First-principles data

HSE06@PBE run on beta-trisilicon tetranitride, neutral N interstitial (N_i), 28-atom cell finished: theoretical gap between filled and empty levels = 2.227 eV, net spin moment of the cell = 1 μB, largest spin moment on one atom = 0.162 μB
PBE run on C4NbSi3 (No. 156), Ga incorporated on the Si sublattice (Ga_Si) (site 2 of 3), 1 in 12 (remark: doubtful: it includes the strain energy of another functional's geometry) finished: substitution energy = 1.28 eV
revPBE run on hcp Ag (P63/mmc), (10-10) surface, 4.9 Å film (remark: doubtful) finished: density of states within about 0.2 eV of the Fermi level = 0.251 states/eV per atom
PBE run on wolfram, slab model of the (001) surface, about 14 Å thick, with Ta for the outermost W finished: work function = 4.09 eV